{"compound": "clean monoclinic ZrO2(-111) surface", "system": "Si atom (bonded to H and 3 C) of intact adsorbed SiHMe3, surface coverage 0.75 nm⁻²", "method": "r2SCAN on r2SCAN+rVV10 geometries", "remark": "at best metastable, as a reacted form is lower", "net Bader charge of the silicon atom in the ground state [e]": 2.75, "atoms-in-molecules (AIM) charge on Si with the core vacancy present and its charge counted [e]": 1.80, "increase in the adsorbate's Bader electron population with the core hole (an overestimate of the charge transfer)": 0.13}
{"compound": "bare (0001)-oriented β-Si3N4 surface", "system": "Si atom (in Cl2HSi; bonded to H and 2 Cl, and to N of the surface) of reacted SiHCl3 (split into Cl2HSi (on N and Si) and Cl (on Si)), surface coverage 0.67 nm⁻²", "method": "r2SCAN on r2SCAN+rVV10 geometries", "remark": "the surface is metastable, as it has a lower form; other products may be lower", "net Bader charge of the silicon atom in the ground state [e]": 2.83, "atoms-in-molecules (AIM) charge on Si with the core vacancy present and its charge counted [e]": 2.25, "increase in the adsorbate's Bader electron population with the core hole (an overestimate of the charge transfer)": 0.46}